According to LAK ΔSCF on r²SCAN geometries, a Zn atom (neighbours O at 1.91, 1.96, 1.99 and 2.24 Å; nearest metal Ga at 2.90 Å) in amorphous InGaZnO4 (defect-free, quenched sample 2) (remark: not checked against measurements; a learned potential made the glass) has an E_B(Zn 2p) − ⟨E_B(Zn 2p, defect-free film)⟩ of -0.10 eV.